Calculated properties

formula & system & functional & remark & result \\
\hline
bond-breaking step that turns adsorbed Ti(NH)I₄ into adsorbed Ti(NH)I₃ plus iodine adatom on N/Ti-terminated TiN(100) & - & optB88-vdW//rev-vdW-DF2 & this method puts whole depositions too far uphill & ΔrE for separately adsorbed species -1.12 eV \\
reaction Ti(CH3)Cl3* + SiH3* → Ti(CH3)Cl2* + SiH3Cl* on Si-terminated C49-TiSi2(021) (axes a < c < b) & - & r2SCAN+rVV10//rev-vdW-DF2 & this method puts whole depositions too far uphill; the surface itself rearranges & ΔrE for separately adsorbed species -0.16 eV \\
surface reaction between WCl₅* and AlH₃* giving AlH₃Cl* and WCl₄* on tungsten (110) & - & r2SCAN+rVV10//rev-vdW-DF2 & this method puts whole depositions too far uphill & ΔrE for separately adsorbed species -0.93 eV \\
Ta(CH₃)₃Cl₂* + Al* -> Ta(CH₃)₃Cl* + AlCl* step on the Al-terminated Al₃Ta(110) slab & - & rev-vdW-DF2 & this method puts whole depositions too far uphill; an adsorbed state has a lower form, perhaps behind a barrier & ΔrE for separately adsorbed species -1.54 eV \\
CH₃CH(CH₂)CH₃ ligand loss, Al(CH₃CH(CH₂)CH₃)F₂* → AlF₂* + CH₃CH(CH₂)CH₃*, on the Al/Ni-terminated (110) face of NiAl & - & rev-vdW-DF2 & this method puts whole depositions too far uphill & ΔrE for separately adsorbed species 0.67 eV \\
reaction Si3H8* → SiH3SiHSiH3* + H* on Ru/Si-terminated CsCl-type RuSi(110) precovered with 1.2 dmbd per nm² & 1.7 nm² cell, dmbd: 2,3-dimethylbutadiene & r2SCAN+rVV10//rev-vdW-DF2 & not checked against measurements; an adsorbate has partly split; it may split as it lands; a bond is so stretched that an adsorbate may be little more than its pieces; an adsorbed state may be short-lived & ΔrE for separately adsorbed species 0.60 eV \\
a-Si₃N₄ surface bearing 4.3 NH₂ groups and 4.3 NH groups per nm² & reaction N-H* + Hf(MeCp)2Me(OMe) → N-Hf(MeCp)2Me* + MeOH (Hf(MeCp)2Me(OMe) = methoxo(methyl)bis(methylcyclopentadienyl)hafnium) at a full inhibitor layer of acetylacetone (enol) (bound by Hacac + NH2* → C5H7O2* + NH3; 3.4 per nm²), less one molecule per cell,, 1.16 nm² cell & optB88-vdW//r2SCAN+rVV10 & not checked against measurements; a spectator ligand has slipped on or left its metal; its edge-sharing tetrahedra may be unusually reactive; one patch of a glass that a learned potential made; the slab has a lower form & adsorbed-product state energy with respect to the isolated reactants 1.97 eV \\
amorphous HfO₂ film surface with an areal OH density of 6.7/nm² & reaction O-H* + MoO2Cl2 → O-MoOCl2(OH)*, 1.19 nm² cell & optB88-vdW//r2SCAN+rVV10 & not checked against measurements; one patch of a glass that a learned potential made & adsorbed-product state energy with respect to the isolated reactants -1.44 eV \\
Si(100)-(2×1), with one H on each dimer atom & reaction SiH2I2 → SiH2I* + I* (opening one of the surface's Si-Si bonds), 1.18 nm² cell & optB88-vdW//r2SCAN+rVV10 & not checked against measurements & adsorbed-product state energy with respect to the isolated reactants -0.48 eV \\
the reaction (CH3)3CN* → CH3C(CH2)(CH3)N* + H* on Si-terminated hexagonal MoSi2(10-11) & - & optB88-vdW//rev-vdW-DF2 & not checked against measurements & ΔrE for separately adsorbed species 0.25 eV \\
amorphous SiO₂ film surface with an areal OH density of 4.1/nm² & reaction O-H* + HfCpCl3 → O-Hf(C5H5)Cl2* + HCl (HfCpCl3 = trichloro(cyclopentadienyl)hafnium) at a full inhibitor layer of acetic acid (bound by AcOH + OH* → C2H3O2* + H2O; 3.4 per nm²), 1.45 nm² cell & rev-vdW-DF2//r2SCAN+rVV10 & not checked against measurements; one patch of a glass that a learned potential made; the slab has a lower form & adsorbed-product state energy with respect to the isolated reactants 0.79 eV \\
carbon-depositing step CH₃C(C)(CH₃)NH₂* → CH₃C(CH₃)NH₂* + C* on the (111) face of rhodium & - & RPBE//rev-vdW-DF2 & not checked against measurements & ΔrE for separately adsorbed species 0.48 eV \\
elementary step Rh(CH₃CH(CH₂)CH₃)(CO)₂* + H* → Rh(CO)₂* + CH₃CH(CH₃)CH₃* over RhAl(110) with mixed Al/Rh termination & - & rev-vdW-DF2 & this method puts whole depositions too far uphill & ΔrE for separately adsorbed species -0.64 eV \\
amorphous TiO2 with 4.1 OH per nm² & reaction [C2H5O]* + Ru(tmm)(CO)3 → [C2H5O]Ru(tmm)(CO)2* + CO (Ru(tmm)(CO)3 = tricarbonyl(trimethylenemethane)ruthenium) at a full inhibitor layer of ethanol (bound by EtOH + OH* → C2H5O* + H2O; 4.1 per nm²), 1.46 nm² cell & r2SCAN+rVV10 & not checked against measurements; one patch of a glass that a learned potential made & adsorbed-product state energy with respect to the isolated reactants 0.71 eV \\
wurtzite CoO(0001) with 5.7 bridging OH per nm² (a model of native cobalt oxide) & reaction O-H* + Ru(EtCp)2 → O-Ru(EtCp)* + EtCpH (Ru(EtCp)2 = bis(ethylcyclopentadienyl)ruthenium) at a full inhibitor layer of acetic acid (bound by AcOH + OH* → C2H3O2* + H2O; 5.7 per nm²), less one molecule per cell,, 1.40 nm² cell & optB88-vdW//r2SCAN+rVV10 & not checked against measurements; this method nearly closes the oxide's gap & adsorbed-product state energy with respect to the isolated reactants 0.55 eV; reaction energy from the separated reactants to the separated products 1.23 eV \\
reaction AlH(acac)* → Al(acac)* + H* on Mo(110) & acac: acetylacetonate & rev-vdW-DF2 & this method puts whole depositions too far uphill & ΔrE for separately adsorbed species -0.30 eV \\
bare Ru(0001) surface & reaction C2H3O2* → C2H3O* + O* at a full inhibitor layer of acetic acid (bound by AcOH → C2H3O2* + ½ H2; 7.6 per nm²), 1.57 nm² cell & rev-vdW-DF2//r2SCAN+rVV10 & r2SCAN+rVV10 missed its lab check on layers' densities and losses; other bonds change too; the products may lie far above their lowest places & energy of reaction to the adsorbed products 2.01 eV \\
reaction Ta((CH3)3CN)(N(CH3)2)(NH2)* → Ta((CH3)3CN)(NH2)* + N(CH3)2* on N-terminated ε-TaN(10-11) & - & RPBE//rev-vdW-DF2 & this method puts whole depositions too far uphill & ΔrE for separately adsorbed species -0.18 eV \\
reaction EtCpH* → (EtCp)* + H* on Ni/Si-terminated NiSi(010) (axes b < a < c) & EtCpH: 1-ethylcyclopentadiene & RPBE//rev-vdW-DF2 & not checked against measurements & ΔrE for separately adsorbed species 0.09 eV \\
bond-breaking step that turns adsorbed CHNC(CH₃)NC into adsorbed CNC(CH₃)NC plus hydrogen adatom on Co/Si-terminated CoSi(100) & - & rev-vdW-DF2 & not checked against measurements & ΔrE for separately adsorbed species 0.40 eV \\
hydroxylated monoclinic ZrO2(-111), with 4.5 bridging OH per nm² & reaction C3H9OSi* + H2 → C3H10OSi + H* at a full inhibitor layer of (dimethylamino)trimethylsilane (bound by SiMe3(NMe2) + H* → SiC3H9* + C2H7N; 3.0 per nm²), 1.33 nm² cell & ωB97M-V//r2SCAN+rVV10 & r2SCAN+rVV10 missed its lab check on layers' densities and losses & adsorbed-product state energy with respect to the isolated reactants 0.98 eV; reaction energy from the separated reactants to the separated products 2.12 eV; byproduct desorption energy, E_des 1.13 eV \\
dissociation of adsorbed CH₃OH into CH₂OH* and H* on Si-terminated Mo₃Si(110) & - & rev-vdW-DF2 & not checked against measurements & ΔrE for separately adsorbed species 0.35 eV \\
Ir(CH₂CHCH₂)(ad) + O(ad) → Ir(ad) + CH₂CH(CH₂)O(ad) on Ir(111) & - & RPBE//rev-vdW-DF2 & this method puts whole depositions too far uphill & ΔrE for separately adsorbed species 1.40 eV \\
amorphous SiO₂ network averaging 1/6 OH group per Si atom (model stoichiometry Si₃₆O₇₅H₆) & reaction Si-OH + H2 → Si-H + H2O of one molecule with one Si-OH bond, lowest found in a search over such bonds & rev-vdW-DF2 on r2SCAN+rVV10 geometries & the same calculation in r2SCAN+rVV10 missed its lab check on reaction energies; the glass is a bond-switching model & overall reaction energy from the separated molecule and glass to the reacted glass and gaseous by-product (negative if exothermic) 0.87 eV \\
amorphous Al2O3 with 7.2 OH per nm² & reaction OH* + nPrCOOH → C4H7O2* + H2O (nPrCOOH = butanoic acid), 1.11 nm² cell & HSE06-D3(BJ)//r2SCAN+rVV10 & not checked against measurements; one patch of a glass that a learned potential made; the slab has a lower form & adsorbed-product state energy with respect to the isolated reactants -1.07 eV; overall energy change from isolated reactants to isolated products (with annealing of the surface) -0.92 eV \\
otherwise bare Si(001)-(2×1) & reaction PH2* → PH* + H* (decomposition of an adsorbed fragment; the group's H moves to a surface Si atom that is two bonds from its site, and its P atom bonds to a surface Si atom that is two bonds from its site) at the two atoms of one dimer (Ge-PH2 and Ge-H), 2.36 nm² cell & HSE06-D3(BJ)//r2SCAN+rVV10 & not checked against measurements; a bare dimer is flat rather than buckled in some state & E_rxn -0.30 eV; reaction energy to the product, at the best site found -0.59 eV \\
Cu₂O(100) surface bearing 5.6 bridging OH groups per nm², representing the native oxide of copper & reaction Mo(MeCp)(CO)2(NO) → Mo(CO)2(NO)* + MeCp* (Mo(MeCp)(CO)2(NO) = dicarbonyl(methylcyclopentadienyl)(nitrosyl)molybdenum), 1.43 nm² cell & HSE06-D3(BJ)//r2SCAN+rVV10 & not checked against measurements & E(adsorbed products) − E(separated reactants), with the surface annealed 0.60 eV \\
InGaZnO₄ glass & reaction Ga-O + H2 → Ga-H + H-O of one molecule with one Ga-O bond, at one 2.11 Å bond picked as typical, with the attacked Ga bonded to 5 O, and the leaving O to 1 Zn, 2 In and 1 Ga at angles of 98°, 110° and 139° to the bond & r2SCAN on r2SCAN+rVV10 geometries & the same calculation in r2SCAN+rVV10 missed its lab check on reaction energies; a learned potential made the glass; other bonds change too; the search is unsure in glasses with a metal; reducing the cations instead may be far more favourable & ΔE_rxn (vs. free molecule + empty glass, negative = favourable) 1.16 eV \\
the reaction Mo((CH3)3CN)2(N(CH3)2)2* → Mo((CH3)3CN)2(CH3NCH2)(N(CH3)2)* + H* on Mo/N-terminated β-Mo2N(001) & - & r2SCAN+rVV10//rev-vdW-DF2 & this method puts whole depositions too far uphill; the program warned about an electronic state & ΔrE for separately adsorbed species -0.10 eV \\
amorphous MoO₃ with 4.1 OH/nm² (model of the native oxide on Mo) & reaction O-H* + Hf(NMe2)4 → O-Hf(NMe2)3* + HNMe2 (Hf(NMe2)4 = tetrakis(dimethylamido)hafnium), 1.46 nm² cell & rev-vdW-DF2//r2SCAN+rVV10 & not checked against measurements; one patch of a glass that a learned potential made & overall energy change from isolated reactants to isolated products (with annealing of the surface) -1.80 eV \\
CH₃CO* dissociation to CH₃C* + O* at the (111) surface of nickel & - & rev-vdW-DF2 & not checked against measurements & ΔrE for separately adsorbed species -0.52 eV \\
dissociation of adsorbed Al(N(CH₃)₂)2 into adsorbed Al(N(CH₃)₂) and N(CH₃)₂ on Al/Co-terminated CoAl(110) & - & optB88-vdW//rev-vdW-DF2 & this method puts whole depositions too far uphill & ΔrE for separately adsorbed species 0.17 eV \\